First-principles data

Crystal; Symmetry; System; Functional; Remark; Result; lab value
Sc(IO₃)₃; R-3, rhombohedral; CB electrons; r2SCAN+SOC; -; "S at carrier concentration 1e+18 cm⁻³ and T = 600 K -757 μV K⁻¹; S at carrier concentration 1e+19 cm⁻³ and T = 600 K -559 μV K⁻¹; S at carrier concentration 1e+20 cm⁻³ and T = 600 K -360 μV K⁻¹; S at carrier concentration 1e+21 cm⁻³ and T = 600 K -160 μV K⁻¹"; -
AgInSnS₄; Imma, orthorhombic; -; r²SCAN; without LO-TO splitting; top zone-centre optical mode 352 cm^-1; -
ε-Ag3Sn; Pmmn; -; r²SCAN; -; "average on-site force constant of Ag 55 N/m; average on-site force constant of Sn 75 N/m"; -
InSnMoO₆; P4₂nm, tetragonal; -; r2SCAN+U and HSE06; -; "high-frequency dielectric constant ε_∞ 5.00; ionic contribution to the dielectric constant 23.0; refractive index 2.24; birefringence Δn 0.139; electronic zero-frequency reflectivity R(0) 0.146; optical polarizability 14.8 Å³ per formula unit"; -
Be₂TeSe; I-42d, tetragonal; -; HSE06; -; "high-frequency dielectric constant ε_∞ 6.22; refractive index 2.49; birefringence Δn 0.004; electronic zero-frequency reflectivity R(0) 0.183; optical polarizability 12.0 Å³ per formula unit"; -
Ag₃Cu₃P₂S₈; P1, triclinic; -; r²SCAN; -; formation energy -0.3 eV atom⁻¹; -
C₆H₁₄Cl₄N₄; Pnnm, orthorhombic; -; r2SCAN+rVV10; -; "average on-site force constant of C 802 N/m; average on-site force constant of H 227 N/m; average on-site force constant of N 910 N/m; average on-site force constant of Cl 46 N/m"; -
ZnInGaTe₄; I-4, tetragonal; T/K = 600; r2SCAN+rVV10; -; "lattice thermal conductivity along the a axis within a single 100 nm grain 1.6 W/mK; lattice thermal conductivity κ_L of an individual 100 nm crystallite along the b axis 1.6 W/mK; grain-interior phonon thermal conductivity parallel to c at 100 nm grain size 1.2 W/mK"; -
LiCaPb; P-6m2, hexagonal; -; PBEsol+SOC; -; "λ 0.28; percentage of the electron-phonon coupling constant λ from the three lowest branches 26 %; superconducting critical temperature T_c 0.00 K; T_c^aniso 0.00 K; phonon-enhanced Sommerfeld coefficient 2.9 mJ/(K² mol of formula units); N(E_F) for both spins 0.32 per eV per atom"; -
Bi2Cu(SeO3)4; P21/c; -; HSE06; -; "high-frequency dielectric constant ε_∞ 3.77; refractive index 1.94; birefringence Δn 0.139; electronic zero-frequency reflectivity R(0) 0.102; optical polarizability 33.9 Å³ per formula unit"; -
ordered Sn₀.₂₅Ge₀.₇₅Te; R3m, rhombohedral; T/K = 300; r2SCAN+rVV10; -; "cubic force at classical thermal amplitudes (% of harmonic) 25; percentage contribution of four-phonon processes to the scattering of heat-carrying phonons 15; percent of lattice heat conduction due to interband phonon tunneling 8"; -
InAlN2; Pmc21; electrons; r2SCAN+SOC; -; "S at carrier concentration 1e+18 cm⁻³ and T = 600 K -381 μV K⁻¹; S at carrier concentration 1e+19 cm⁻³ and T = 600 K -194 μV K⁻¹; S at carrier concentration 1e+20 cm⁻³ and T = 600 K -63 μV K⁻¹"; -
MgGeF₄; C2, monoclinic; -; r2SCAN+rVV10 and r2SCAN; -; "conduction-band Fröhlich electron–phonon coupling constant 6.17; Fröhlich electron-phonon coupling parameter for holes 8.18; average LO phonon energy 50 meV"; -
GaSi3C3N; Pm; holes; HSE06+SOC; -; "S at carrier concentration 1e+18 cm⁻³ and T = 600 K 610 μV K⁻¹; S at carrier concentration 1e+19 cm⁻³ and T = 600 K 413 μV K⁻¹; S at carrier concentration 1e+20 cm⁻³ and T = 600 K 231 μV K⁻¹; S at carrier concentration 1e+21 cm⁻³ and T = 600 K 105 μV K⁻¹"; -
Zr3O3N2; Cm; -; r²SCAN; -; specific heat capacity at constant volume c_V (T = 298 K) 0.428 kJ/(kg K); -
half-Heusler NdPdBi; -; -; r2SCAN+rVV10 and r2SCAN; signs depend on the cell's orientation; d14 7.1 pC/N; -
ZnAlON; Pca2₁, orthorhombic; -; r²SCAN; -; "vibrational free energy at 50 K 78 meV/atom; vibrational free energy at 100 K 77 meV/atom; vibrational free energy at 200 K 69 meV/atom; vibrational free energy at 298 K 55 meV/atom; vibrational free energy at 600 K -23 meV/atom; vibrational free energy at 1000 K -180 meV/atom"; -
NaSrFeF₆; P2₁2₁2₁, orthorhombic; -; r2SCAN+U; -; "√⟨u_a²⟩ of Fe at 298 K 0.106 Å; rms displacement u_rms of Fe along [010] at T = 298 K 0.106 Å; rms displacement of Fe along c at 298 K 0.102 Å; √⟨u_a²⟩ of F at 298 K 0.150 Å; rms displacement u_rms of F along [010] at T = 298 K 0.151 Å; rms displacement of F along c at 298 K 0.145 Å"; -
Cu2O; Pn-3m; -; r²SCAN; -; "phonon-induced slope of E_g(T) at room temperature without thermal expansion -0.26 meV/K; explicit (electron-phonon) part of the zero-point shift of E_g -47 meV; electron-phonon renormalization of the band gap at room temperature (fixed lattice) -108 meV"; -
Tl₂HgGeTe₄; I-42m, tetragonal; hole-type charge carriers; HSE06+SOC; -; "S at carrier concentration 1e+18 cm⁻³ and T = 300 K 417 μV K⁻¹; S at carrier concentration 1e+19 cm⁻³ and T = 300 K 225 μV K⁻¹; S at carrier concentration 1e+20 cm⁻³ and T = 300 K 70 μV K⁻¹; S at carrier concentration 1e+21 cm⁻³ and T = 300 K 36 μV K⁻¹"; -
As4Se2S3; C2/c; -; r2SCAN+rVV10; has imaginary modes; "largest imaginary phonon frequency -14 cm^-1; max. phonon frequency 372 cm^-1"; -
Cs3Er2Br9; R-3c; -; r2SCAN+rVV10; -; "one-dimensional rms displacement of Cs atoms at 298 K 0.181 Å; one-dimensional rms displacement of Er atoms at 298 K 0.134 Å; one-dimensional rms displacement of Br atoms at 298 K 0.168 Å"; -
4H-SiC; P6₃mc, hexagonal; -; r²SCAN; -; "orientationally averaged static dielectric constant ε(0) 10.0; mean energy ⟨ħω⟩ of the polar phonon modes 121 meV; average phonon energy ⟨ħω⟩ 75 meV"; static permittivity = 9.7 (4H, 300 K)
GdSF; P4/nmm, tetragonal; -; r²SCAN; -; specific heat capacity at constant volume c_V (T = 298 K) 0.326 kJ/(kg K); -